Simulation summary

formula & symmetry & system & functional & remark & result \\
\hline
indium phosphide & F$\bar{4}$3m & cleavage fracture on (111) planes, cut between atomic planes 2.56 Å apart, with In outermost on one side and P on the other & r²SCAN & - & traction (at a rigid opening of 1.4 Å) 10.8 GPa; traction (at a rigid opening of 1.9 Å) 5.68 GPa; traction (at a rigid opening of 2.6 Å) 2.15 GPa; traction (at a rigid opening of 3.6 Å) 0.38 GPa \\
TiSi2 & Cmcm & cleavage on the (001) plane, C49 structure, axes a < c < b, cut between atomic planes 1.78 Å apart, with Ti and Si outermost on both sides & r²SCAN & - & traction (at a rigid opening of 1.05 Å) 15.5 GPa; traction (at a rigid opening of 1.4 Å) 6.65 GPa; traction (at a rigid opening of 1.9 Å) 2.88 GPa; traction (at a rigid opening of 2.6 Å) 1.46 GPa; traction (at a rigid opening of 3.6 Å) 0.61 GPa \\
HfSi2 & Cmcm & cleavage on the (110) plane, C49 structure, axes c < a < b, cut between atomic planes 0.70 Å apart, with Si outermost on both sides & r²SCAN & r2SCAN probably overstates the clean faces' magnetism & traction (at a rigid opening of 1.4 Å) 16.2 GPa; traction (at a rigid opening of 1.9 Å) 9.47 GPa; traction (at a rigid opening of 2.6 Å) 3.22 GPa; traction (at a rigid opening of 3.6 Å) 0.90 GPa \\
aluminum antimonide & F$\bar{4}$3m & cleavage fracture on (111) planes, cut between atomic planes 2.67 Å apart, with Al outermost on one side and Sb on the other & r²SCAN & - & traction (at a rigid opening of 1.05 Å) 11.8 GPa; traction (at a rigid opening of 1.4 Å) 9.68 GPa; traction (at a rigid opening of 1.9 Å) 5.03 GPa; traction (at a rigid opening of 2.6 Å) 1.81 GPa; traction (at a rigid opening of 3.6 Å) 0.32 GPa \\
copper & Fm$\bar{3}$m & cleavage along a (100) plane doped with Ca at Cu sites, 3.92 Ca per nm² or 1 per 4 primitive cells of the plane, neutral cell, cut between atomic planes 1.79 Å apart & r²SCAN & - & traction (at a rigid opening of 2.2 Å) 4.29 GPa \\
indium arsenide & F$\bar{4}$3m & cleavage fracture on (100) planes, cut between atomic planes 1.53 Å apart, with In outermost on one side and As on the other & r²SCAN & - & traction (at a rigid opening of 0.15 Å) 6.46 GPa; traction (at a rigid opening of 0.3 Å) 11.5 GPa; traction (at a rigid opening of 0.45 Å) 15.5 GPa; traction (at a rigid opening of 0.6 Å) 18.1 GPa; traction (at a rigid opening of 0.8 Å) 19.5 GPa; traction (at a rigid opening of 1.05 Å) 17.7 GPa \\
titanium nitride & Fm$\bar{3}$m & cleavage along a (100) plane doped with Al at Ti sites, 2.79 Al per nm² or 1 per 4 primitive cells of the plane, neutral cell, cut between atomic planes 2.12 Å apart, with Ti and N outermost on both sides & r²SCAN & - & traction (at a rigid opening of 0.25 Å) 29.7 GPa; traction (at a rigid opening of 0.38 Å) 32.0 GPa; traction (at a rigid opening of 0.45 Å) 31.6 GPa; traction (at a rigid opening of 0.65 Å) 27.2 GPa; traction (at a rigid opening of 0.9 Å) 19.5 GPa; traction (at a rigid opening of 1.4 Å) 8.28 GPa \\
magnesium aluminate & Fd$\bar{3}$m & cleavage fracture on (111) planes, spinel structure, cut between atomic planes 0.58 Å apart, with Mg outermost on one side and Al on the other & r²SCAN & - & traction (at a rigid opening of 0.15 Å) 26.7 GPa; traction (at a rigid opening of 0.3 Å) 41.0 GPa; traction (at a rigid opening of 0.45 Å) 47.5 GPa; traction (at a rigid opening of 0.6 Å) 49.3 GPa; traction (at a rigid opening of 0.8 Å) 47.5 GPa; traction (at a rigid opening of 1.05 Å) 41.8 GPa \\
C & Fd-3m & cleavage through a sheet of interstitial H in the (111) plane, 36.48 H per nm² or 2 per primitive cell of the plane, neutral cell, cut between atomic planes 1.54 Å apart & r²SCAN & the guests by themselves already part the crystal & traction (at a rigid opening of 0.25 Å) 0.44 GPa; traction (at a rigid opening of 0.45 Å) 0.46 GPa; traction (at a rigid opening of 0.65 Å) 0.46 GPa; traction (at a rigid opening of 0.9 Å) 0.50 GPa; traction (at a rigid opening of 1.4 Å) 0.33 GPa; traction (at a rigid opening of 2.2 Å) 0.15 GPa \\
IrO2 & P42/mnm & cleavage on the (101) plane, rutile-type structure, cut between atomic planes 0.99 Å apart, with O outermost on both sides & r²SCAN & - & traction (at a rigid opening of 0.15 Å) 33.7 GPa; traction (at a rigid opening of 0.3 Å) 45.6 GPa; traction (at a rigid opening of 0.38 Å) 46.8 GPa; traction (at a rigid opening of 0.45 Å) 45.9 GPa; traction (at a rigid opening of 0.6 Å) 40.7 GPa; traction (at a rigid opening of 0.8 Å) 31.1 GPa \\
molybdenum disilicide & I4/mmm & cleavage along a (001) plane doped with F at Si sites, C11b structure, 2.44 F per nm² or 1 per 4 primitive cells of the plane, neutral cell, cut between atomic planes 1.33 Å apart, with Si outermost on both sides & r²SCAN & - & traction (at a rigid opening of 2.2 Å) 3.97 GPa \\
zirconium & P6$_{3}$/mmc & cleavage fracture on (10$\bar{1}$0) planes, cut between atomic planes 1.87 Å apart & r²SCAN & r2SCAN probably overstates the clean faces' magnetism & traction (at a rigid opening of 1.4 Å) 14.3 GPa; traction (at a rigid opening of 1.9 Å) 10.2 GPa; traction (at a rigid opening of 2.6 Å) 5.66 GPa; traction (at a rigid opening of 3.6 Å) 1.66 GPa \\
iridium & Fm$\bar{3}$m & (111) cleavage through a layer of substitutional V on Ir sites, 3.91 V per nm² or 1 per 4 primitive cells of the plane, neutral cell, cut between atomic planes 2.22 Å apart & r²SCAN & - & traction (at a rigid opening of 0.25 Å) 38.2 GPa; traction (at a rigid opening of 0.45 Å) 44.0 GPa; traction (at a rigid opening of 0.65 Å) 41.1 GPa; traction (at a rigid opening of 0.9 Å) 32.9 GPa; traction (at a rigid opening of 1.4 Å) 17.1 GPa; traction (at a rigid opening of 2.2 Å) 4.89 GPa \\